Simulation summary

| compound | symmetry | system | method | result |
|---|---|---|---|---|
| ordered Sn0.5Si0.5O2 | No. 109 | - | DFT (PBE) | volume 10.5 Å3/atom |
| GeSnO4 | P21/c | - | rigid-ion Morse (force field) | compression modulus 244 GPa |
| ReTaS4 | No. 6 | 2D form, number of layers: 2 | HSEsol | calculated band gap 1.40 eV |
| SnAl3Y2Si | No. 8 | substitutional Sb impurity at the Sn site (SbSn), 1 in every 4 substituted | DFT (PBEsol) | unit-cell parameter a 10.39 Å; cell parameter along the b axis 4.096 Å; unit-cell parameter c 6.809 Å; average distance from the impurity site to the 9 nearest atoms 2.950 Å; relative variation of the volume per atom -0.027 % |